First-principles data

[r²SCAN] β-Si3N4, N-site As (As(N)), 6h N position, q = +2, off-site As in a V_N–As_i-like configuration: on-site spring constant k_min of arsenic in the most compliant direction = 9.3 eV/Å², intermediate principal on-site spring constant k_mid of arsenic = 10.1 eV/Å², largest eigenvalue of the on-site force-constant matrix of As = 17.1 eV/Å²
[HSE] wurtzite AlN, N-site As (As(N)), net charge: +2, number of unpaired electrons: 2 (remark: rough, as its electronic state depends on the k-points): on-site spring constant k_min of arsenic in the most compliant direction = 10.6 eV/Å², intermediate principal on-site spring constant k_mid of arsenic = 11.3 eV/Å², largest eigenvalue of the on-site force-constant matrix of As = 14.0 eV/Å²
[HSE] diamond-cubic Ge [Fd-3m], interstitial As, charge -1 (remark: from a small supercell, whose images affect the defect strongly): on-site spring constant k_min of arsenic in the most compliant direction = 6.7 eV/Å², intermediate principal on-site spring constant k_mid of arsenic = 10.0 eV/Å², largest eigenvalue of the on-site force-constant matrix of As = 16.6 eV/Å²
[r²SCAN] ZnInGaO4 [R3m, no. 160], In-site As (As(In)), ordered host, defect in charge state 0: on-site spring constant k_min of arsenic in the most compliant direction = 10.9 eV/Å², intermediate principal on-site spring constant k_mid of arsenic = 14.5 eV/Å², largest eigenvalue of the on-site force-constant matrix of As = 15.1 eV/Å²
[HSE] wurtzite GaN, Ga-site As (As(Ga)), charge state +2: on-site spring constant k_min of arsenic in the most compliant direction = 33.4 eV/Å², intermediate principal on-site spring constant k_mid of arsenic = 34.8 eV/Å², largest eigenvalue of the on-site force-constant matrix of As = 34.8 eV/Å²
[HSE] zinc blende AlP [F-43m, no. 216], Al-site As (As(Al)), charge state +2: diagonal element of the isotropic on-site force-constant matrix of As = 14.1 eV/Å²
[GGA-PBEsol] α-Ga2O3, O-site As (As(O)), charge state -1: on-site spring constant k_min of arsenic in the most compliant direction = 12.5 eV/Å², intermediate principal on-site spring constant k_mid of arsenic = 25.1 eV/Å², largest eigenvalue of the on-site force-constant matrix of As = 31.8 eV/Å²